Task: estimate the r²SCAN+rVV10 result for a-Sn₁₃Ge₅Sb₆Se₇₆ (at.%) (remark: a learned potential made the glass).
Answer: density ρ 4.736 g/cc, elastic modulus 17.8 GPa, CN_avg 2.50, average bond length 2.502 Å and formation energy per atom (E_form) -0.144 eV/atom

Task: estimate the r²SCAN+rVV10 result for a-(SiO₂)₀.₆₄₃(Al₂O₃)₀.₀₉₉(ZrO₂)₀.₁₈₇(Na₂O)₀.₀₇ (remark: a learned potential made the glass).
Answer: density ρ 2.850 g/cc, elastic modulus 70.7 GPa, average coordination number of the cations 4.52, average bond length 1.868 Å and formation energy per atom (E_form) -3.06 eV/atom

Task: estimate the a learned potential result for a-SiO₂–Y₂O₃ (95.8 mol% SiO₂, 4.2 mol% Y₂O₃).
Answer: density ρ 2.371 g/cc, number density n 65.70 atoms/nm³ and average coordination number of the cations 4.139

Q: What does r²SCAN+rVV10 give for a-Bi₂O₃–TeO₂ (13.6 mol% Bi₂O₃, 86.4 mol% TeO₂) (remark: a learned potential made the glass)?
A: The density ρ is 6.283 g/cc, the elastic modulus is 42.1 GPa, the average coordination number of the cations is 4.46, the average bond length is 2.091 Å and the formation energy per atom (E_form) is -1.15 eV/atom.

Q: What does r²SCAN+rVV10 give for a-ZrO₂–SiO₂ (74 mol% ZrO₂, 26 mol% SiO₂) (remark: a learned potential made the glass)?
A: The density ρ is 4.602 g/cc, the elastic modulus is 105 GPa, the average coordination number of the cations is 5.74, the average bond length is 2.041 Å and the formation energy per atom (E_form) is -3.45 eV/atom.

Q: What does r²SCAN+rVV10 give for a-GeO₂–BaO (84 mol% GeO₂, 16 mol% BaO) (remark: a learned potential made the glass)?
A: The density ρ is 4.356 g/cc, the elastic modulus is 52.4 GPa, the average coordination number of the cations is 4.83, the average bond length is 2.045 Å and the formation energy per atom (E_form) is -1.95 eV/atom.

Task: estimate the r²SCAN+rVV10 result for a-(Al₂O₃)₀.₅₂₇(GeO₂)₀.₃₀₅(ZrO₂)₀.₁₆₈ (remark: a learned potential made the glass).
Answer: density ρ 3.843 g/cc, elastic modulus 130 GPa, average coordination number of the cations 4.83, average bond length 1.859 Å and formation energy per atom (E_form) -2.94 eV/atom

Task: estimate the r²SCAN+rVV10 result for a-(ZnO)₀.₆₅₁(In₂O₃)₀.₂₀₅(SiO₂)₀.₁₄₅ (remark: a learned potential made the glass).
Answer: density ρ 5.588 g/cc, elastic modulus 93.9 GPa, average coordination number of the cations 4.62, average bond length 2.015 Å and formation energy per atom (E_form) -1.84 eV/atom

Task: estimate the DFT-r2SCAN result for Co₆₃Nb₂₀P₁₇ amorphous alloy (at.%) (remark: a learned potential made the glass).
Answer: density ρ 8.303 g/cc, CN_avg 12.0, average bond length 2.581 Å and formation energy per atom (E_form) -0.193 eV/atom

Task: estimate the r²SCAN+rVV10 result for amorphous Al48Zr35Hf17 oxide (remark: a learned potential made the glass).
Answer: density ρ 5.291 g/cc, elastic modulus 147 GPa, average coordination number of the cations 5.52, average bond length 1.995 Å and formation energy per atom (E_form) -3.47 eV/atom

Task: estimate the r²SCAN+rVV10 result for a-(Al₂O₃)₀.₃₂₈(La₂O₃)₀.₃₁₁(HfO₂)₀.₃₆₁ (remark: a learned potential made the glass).
Answer: density ρ 6.029 g/cc, elastic modulus 106 GPa, average coordination number of the cations 5.80, average bond length 2.194 Å and formation energy per atom (E_form) -3.56 eV/atom

Q: What does DFT-r2SCAN give for Fe₇₂Co₁₈B₁₀ amorphous alloy (at.%) (remark: a learned potential made the glass)?
A: The density ρ is 7.687 g/cc, the CN_avg is 12.4, the average bond length is 2.528 Å and the formation energy per atom (E_form) is 0.0683 eV/atom.